Computed values

compound; space group; system; method; remark; result
CaSrI₄; P2/m; biaxially strained by +2% in the (100) plane, cell otherwise fixed; rVV10; -; lowest optical phonon at the zone centre (negative if imaginary) 35.27 cm⁻¹
Sn₃S₄Se₂; C2/m; -3% uniaxial deformation along [010]; rVV10; -; volume 25 Å³/atom
Hf₂SrBa₃S₈; C2; -; rev-vdW-DF2; doubtful; hole mass (harmonic mean over directions) 2.162 m_e
In4N2PSb; P3m1; -3% biaxial strain in the (0001) plane, other dimensions held; r2SCAN+D3(BJ)-ATM; doubtful; energy relative to the unstrained cell 21.83 meV/atom
RuB2; Pmmn; -0.5% biaxial strain in the (100) plane; HSE06; -; "density of states within about 0.2 eV of the Fermi level 0.121 states/eV per atom; energy relative to the unstrained cell 0.971 meV/atom; mean in-plane stress, positive in tension -3.507 GPa"
Sc₃LuO₆; R3; -; r2SCAN+rVV10; doubtful; hole mass (harmonic mean over directions) 1.499 m_e
Sn₂WZrSe₆S₂; C2/m; -; r2SCAN+D3(BJ)-ATM; doubtful: the cell and its end members may not have kept one structure; energy of mixing from ZrWSn2S8 and ZrWSn2Se8 in the C2/m structure 5.024 meV/atom
InNi₂Y₂; Immm; -; HISS; -; density of states within about 0.2 eV of the Fermi level 0.455 states/eV per atom
In₇As₂Sb₅; R3m; -; revPBE0; -; volume 34 Å³/atom
AlGaNAs; P222₁; -1% biaxial strain parallel to (010); PBEsol; doubtful: the average over energy may be far from the value at the Fermi level itself, and can even change the other way; density of states within about 0.2 eV of the Fermi level 0.186 states/eV per atom
AlZn₂Ba₂; Immm; -; r²SCAN; -; "density 4.737 g/cm³; mean distance to the nearest neighbour 2.958 Å; lattice constant a 4.501 Å; lattice constant b 6.449 Å; lattice constant c 10.45 Å; mean distance from the Ba site to its 15 nearest neighbours 3.819 Å"
wurtzite magnesium sulfide; -; -; PBEsol; -; highest zone-centre vibration of the computed cell 343.8 cm⁻¹